When the (110) surface of YRhPdZn (space group F$\bar{4}$3m, cubic) (t$_{film}$ = 9.1 Å) is calculated with r2SCAN+D3(BJ)-ATM, the specific surface energy is 1.32 J m-2.

We ran r²SCAN on the $\mathrm{Lu_{La}}$ defect (next to 10 Ge and 2 Pt) in La$_2$PtGe$_3$ (space group Pmm2, orthorhombic) (1/8 substitution) and found that its a-axis lattice constant is 4.265 Å, its b lattice parameter is 4.428 Å, its lattice parameter c is 7.276 Å, its average of the 12 shortest interatomic distances from the doping site is 3.243 Å and its relative change in mean atomic volume is -1.717 %.

When the neutral $\mathrm{Vac_{Ba}}$ defect in NaBa$_2$Ta$_3$O$_9$ (space group P$\bar{3}$m1, trigonal) (30-atom supercell) is calculated with r²SCAN, the N(E) within ~0.4 eV of E$_F$ is 0.170 states/eV per atom.

When the (110) surface of WFe$_2$Al (space group P4/mmm, tetragonal) (t$_{film}$ = 4.0 Å) is calculated with r²SCAN, the mean NN distance is 2.480 Å, the distance between the top and bottom atomic planes of the slab is 2.959 Å and the minimum interatomic distance is 2.464 Å.

We ran r²SCAN on the neutral $\mathrm{Vac_{La}}$ defect in La$_2$Ag$_4$ZnGa$_3$ (space group P$\bar{4}$m2, tetragonal) (30-atom supercell) and found that its mean outward relaxation of the nearest neighbours around the defect is -0.009 Å and its largest displacement magnitude among host-lattice atoms is 0.193 Å.

We ran EAM (force field) on Ti$_3$Mo (space group Fm$\bar{3}$m, cubic) and found that its compression modulus is 133 GPa.

We ran HSEsol+SOC on the (010) surface of ordered PbS$_{0.2}$Te$_{0.8}$ (space group C2/m, monoclinic) (t$_{film}$ = 9.0 Å) and found that its computed band gap is 1.05 eV.

We ran r²SCAN on Ni substituting for Fe in WFeCo2 (space group P4/mmm) (1 in 8) and found that its N(E) within ~0.4 eV of E$_F$ is 0.760 states/eV per atom.

We ran GGA-PBEsol on the $\mathrm{Ga_{Si}}$ defect in KEuSiS$_4$ (space group P2$_1$/m, monoclinic) (1/4 substitution) and found that its N(E) within ~0.4 eV of E$_F$ is 1.237 states/eV per atom, its spin polarization near the Fermi level is 96.46 % and its largest single-site spin moment (m$_{max}$) is 6.564 μ_B.

We ran optB86b-vdW on Fe$_{11}$Si$_5$ (space group Pm$\bar{3}$m, cubic) and found that its N(E) within ~0.4 eV of E$_F$ is 0.775 states/eV per atom and its largest single-site spin moment (m$_{max}$) is 2.526 μ_B.

We ran GGA-PBEsol on a (001) thin film of NiAu$_2$ (thickness ≈ 13 Å, Pd substituted for the outermost Au) and found that its net magnetic moment μ is 0.20 Bohr magnetons per atom.

We ran GGA-PBEsol on the neutral $\mathrm{Vac_{N}}$ defect (next to 1 Al and 3 In) in In$_4$GaAlN$_6$ (space group P3, trigonal) (36-atom supercell) and found that its computed maximum gap around the Fermi energy is 1.304 eV and its computed E$_{LUMO}$ − E$_{HOMO}$ is 0.000 eV.

When an ultrathin sheet of ordered SnS$_{0.5}$Se$_{1.5}$ (space group Cm, monoclinic) (2 ML) is calculated with GW (G0W0 from PBE), the computed minimum direct band gap is 1.861 eV.

When a (11$\bar{2}$0) thin film of NiSnBi (~8 Å thick, indexed on the ordered crystal's axes, outermost Sn replaced by Sb) is calculated with r²SCAN, the work function is 4.34 eV.

We ran GGA-PBEsol on the neutral $\mathrm{Al_{Si}}$ defect in Ti$_3$Al$_3$Si$_2$C$_4$ (space group P$\bar{3}$m1, trigonal) (48-atom supercell) and found that its N(E) within ~0.4 eV of E$_F$ is 0.297 states/eV per atom.

When Cd substituting for In in InBiTe2 (space group R3m) (1 in 7) is calculated with GGA-PBEsol, the ΔE$_{sub}$ is 0.38 eV.

We ran GGA-PBEsol on the (010) surface of Sb4Se3Te3 (space group Immm) (12.1 Å film) and found that its specific surface energy is 0.19 J m-2.

We ran r2SCAN+rVV10 on the neutral $\mathrm{Vac_{Al}}$ defect (site 2 of 2) in Ga$_4$Al$_2$N$_3$P$_3$ (space group P2, monoclinic) (24-atom supercell) (remark: doubtful) and found that its total spin magnetic moment of the cell is 0.255 μ_B and its largest single-site spin moment (m$_{max}$) is 0.036 μ_B.

We ran GGA-PBEsol on the neutral $\mathrm{C_{i}}$ defect in HfMn$_4$Ga (space group F$\bar{4}$3m, cubic) (supercell size: 24 atoms, reference: pure elements) and found that its ΔE$_f$ is 1.13 eV.

We ran r²SCAN on the (001) surface of NbMoSi (space group Pnma, orthorhombic) (t$_{film}$ = 8.0 Å) and found that its N(E) within ~0.2 eV of E$_F$ is 0.711 states/eV per atom.

We ran r²SCAN on a (100) film of HfWSi (about 10 Å thick, with Ti for the outermost Hf) and found that its N(E) within ~0.2 eV of E$_F$ is 0.649 states/eV per atom.

When the (010) surface of PdZn$_5$ (space group Cmmm, orthorhombic) (t$_{film}$ = 17.3 Å) is calculated with GGA-PBEsol, the work function is 4.56 eV.

When Zn substituting for W in monoclinic wolframite-type CuWO4 (space group P2/c) (1 in 4) is calculated with r2SCAN+rVV10 (remark: not the ground state; doubtful: it includes the strain energy of another functional's geometry), the ΔE$_{sub}$ is 8.40 eV.

When the neutral $\mathrm{H_{i}}$ defect in Ba$_3$Ga$_2$ (space group P4/mbm, tetragonal) (Ba-rich case, periodic cell with 40 atoms) is calculated with SOGGA (remark: doubtful: it includes the strain energy of another functional's geometry), the ΔE$_f$ is -0.75 eV.